With rev-vdW-DF2//r2SCAN+rVV10, we obtain for the etch step (*Ge)(*Si)(*SiH)SiH + H(g) → (*Si)(*SiH)SiH2 + *Ge• (H• breaking the Si-Ge back bond, from the Si side; Ge in place of one of the site's Si neighbours) on Si(100)-(2×1) slab fully H-capped at the dimers, one H per dimer atom (1.18 nm² cell) (remark: not checked against measurements) a product energy with respect to the separated reactants of -1.24 eV. With rev-vdW-DF2, we obtain for SiI₃N(CH₃)₂(ads) → SiI₂N(CH₃)₂(ads) + I(ads) on TiSi(210) (Si termination, b < c < a setting) (remark: not checked against measurements) an energy change of the surface reaction, each species adsorbed on its own of -1.78 eV. With rev-vdW-DF2, we obtain for the reaction C2H6* → C2H5* + H* on Mo(321) (remark: not checked against measurements) an energy change of the surface reaction, each species adsorbed on its own of -0.91 eV. With r2SCAN+rVV10, we obtain for the reaction OH* + EtOH → OEt* + H2O (EtOH = ethanol) on a-SiO₂ with a surface OH coverage of 4.1 per nm² (1.45 nm² cell) (remark: not checked against measurements; one patch of a glass that a learned potential made; the slab has a lower form) a reaction energy including product desorption, relative to the separated reactants of -0.16 eV. Calculations on CH₃OH(ads) → CH₃O(ads) + H(ads) on Si-terminated Mo₅Si₃(110) with rev-vdW-DF2 (remark: not checked against measurements) yield an energy change of the surface reaction, each species adsorbed on its own of -1.18 eV. Calculations on the decomposition of the BN adsorbate to B and N adatoms on iridium (211) with rev-vdW-DF2 (remark: not checked against measurements) yield an energy change of the surface reaction, each species adsorbed on its own of -0.01 eV. With optB88-vdW//rev-vdW-DF2, we obtain for the elementary step Al(CH₃)₂ClI* → Al(CH₃)₂I* + Cl* at the Al/Sc-terminated (111) surface of Al₃Sc (remark: this method puts whole depositions too far uphill) an energy change of the surface reaction, each species adsorbed on its own of -0.17 eV. With r2SCAN+rVV10//rev-vdW-DF2, we obtain for the reaction BBB* → B2* + B* on Ru(10-15) (remark: not checked against measurements) an energy change of the surface reaction, each species adsorbed on its own of -0.04 eV. Calculations on the reaction Si-O + HF → Si-F + H-O of one molecule with one Si-O bond in a-Si₂N₂O (at one 1.61 Å bond picked as typical, with the attacked Si bonded to 3 O and 1 N, and the leaving O to 2 Si at an angle of 122° to the bond) with rev-vdW-DF2 on r2SCAN+rVV10 geometries (remark: the same calculation in r2SCAN+rVV10 missed its lab check on reaction energies; a learned potential made the glass; the attacked bond doesn't fully break) yield a ΔrE relative to the infinitely separated molecule and glass, negative if exoergic of 0.82 eV. Calculations on the reaction Mo(N(CH3)2)3(NH3)* → Mo(N(CH3)2)2(NH3)* + N(CH3)2* on Mo/N-terminated β-Mo2N(001) with rev-vdW-DF2 (remark: this method puts whole depositions too far uphill) yield an energy change of the surface reaction, each species adsorbed on its own of -0.90 eV. With r2SCAN+rVV10//rev-vdW-DF2, we obtain for the reaction CoCp2* + H* → Co(Cp)* + CpH* on Al/Co-terminated CoAl(110) (remark: this method puts whole depositions too far uphill; the program warned about an electronic state; the energy of spin polarization is rev-vdW-DF2's; the slab's lower magnetic state isn't used) an energy change of the surface reaction, each species adsorbed on its own of -1.37 eV. With optB88-vdW//rev-vdW-DF2, we obtain for the reaction Rh(PF3)2* → Rh(PF3)* + PF3* on Si-terminated MnP-type RhSi(011) (axes b < a < c) (remark: this method puts whole depositions too far uphill) an energy change of the surface reaction, each species adsorbed on its own of 0.56 eV. Calculations on the reaction CO* → C* + O* on Al/Ni-terminated NiAl(110) precovered with 4.3 CO per nm² (0.94 nm² cell) with r2SCAN+rVV10//rev-vdW-DF2 (remark: not checked against measurements) yield an energy change of the surface reaction, each species adsorbed on its own of -0.59 eV. With HSE06-D3(BJ)//r2SCAN+rVV10, we obtain for the reaction Cl(g) + H* → HCl(g) (abstraction by a radical) at a surface Si atom at a step's edge on hydrogen-covered silicon (001)-2×1 surface containing nonrebonded SB steps (4.73 nm² cell) (remark: not checked against measurements; other bonds change too) an E_rxn (separated products vs. separated reactants) of -1.13 eV, an energy of the adsorbed products relative to the separated reactants, before desorption of -1.40 eV and a desorption energy of the gas-phase product of 0.27 eV. Calculations on the reaction HfCl4 → HfCl3* + Cl* at a full inhibitor layer of hexanethiol (bound by HexSH → C6H13S* + ½ H2; 6.1 per nm²) on bare Cu(111) slab (1.48 nm² cell) with r2SCAN+rVV10 (remark: not checked against measurements; a product has no bond to the surface, and might desorb; includes a rearrangement of the surface; the inhibitors move aside, over an unknown barrier) yield a final-state energy with products adsorbed, relative to reactants at infinite separation of 0.68 eV. With r2SCAN+rVV10//rev-vdW-DF2, we obtain for the reaction HCl* → Cl* + H* on Rh(111) precovered with 7.0 Cl per nm² (1.01 nm² cell) (remark: not checked against measurements; the slab's lower magnetic state isn't used) an energy change of the surface reaction, each species adsorbed on its own of -0.44 eV. Calculations on the reaction O-H* + Ru(tmm)(CO)3 → O-Ru(CO)3(tmm·H)* (Ru(tmm)(CO)3 = tricarbonyl(trimethylenemethane)ruthenium) at a full inhibitor layer of butylphosphonic acid (bound by BuPO3H2 + OH* → PC4H10O3* + H2O; 3.3 per nm²), less one molecule per cell, on a-HfO₂ with a surface OH coverage of 6.7 per nm² (1.19 nm² cell) with rev-vdW-DF2//r2SCAN+rVV10 (remark: not checked against measurements; a product has no bond to the surface, and might desorb; one patch of a glass that a learned potential made) yield a final-state energy with products adsorbed, relative to reactants at infinite separation of -0.38 eV. With RPBE//rev-vdW-DF2, we obtain for breakdown of CH₃C already adsorbed on N/Ti-terminated TiN(100) into CH₃* and adsorbed C (remark: not checked against measurements) an energy change of the surface reaction, each species adsorbed on its own of 0.81 eV. Calculations on the reaction Ru(acac)2(CO)2 → C12H13O6Ru* + H* (by C-H scission; Ru(acac)2(CO)2 = bis(acetylacetonato)dicarbonylruthenium) on bare W(110) (1.48 nm² cell) with r2SCAN+rVV10 (remark: not checked against measurements) yield a final-state energy with products adsorbed, relative to reactants at infinite separation of -5.39 eV. With r2SCAN+rVV10//rev-vdW-DF2, we obtain for breakdown of CHC already adsorbed on Ni/Si-terminated NiSi(111) into CH* and adsorbed C (remark: not checked against measurements; the surface itself rearranges) an energy change of the surface reaction, each species adsorbed on its own of -0.34 eV. Calculations on BHOC(CH₃)(CHC(CH₃)(O))* → BH* + acac* on Ni(111) (acac: acetylacetonate) with RPBE//rev-vdW-DF2 (remark: not checked against measurements) yield an energy change of the surface reaction, each species adsorbed on its own of 0.58 eV. With RPBE//rev-vdW-DF2, we obtain for the reaction MoF5* + Si* → MoF4* + SiF* on Si-terminated hexagonal MoSi2(10-11) (remark: this method puts whole depositions too far uphill; the surface itself rearranges) an energy change of the surface reaction, each species adsorbed on its own of -0.70 eV. With r2SCAN+rVV10, we obtain for the etch step (*Ge)GeI3 → *GeI + GeI2(g) (GeI2 leaving) on Ge(111) with a monolayer of H (one on each outermost Ge atom) (1.25 nm² cell) (remark: this method missed its lab check on desorption) a reaction energy for infinitely separated products of 0.96 eV and a desorption energy E_des of the volatile product of 0.62 eV. Calculations on the IrF₆ + AlCl₃ → IrF₅ + AlCl₃F reaction with all species adsorbed on Al/Ir-terminated IrAl(110) with r2SCAN+rVV10//rev-vdW-DF2 (remark: this method puts whole depositions too far uphill; the surface itself rearranges) yield an energy change of the surface reaction, each species adsorbed on its own of -2.38 eV.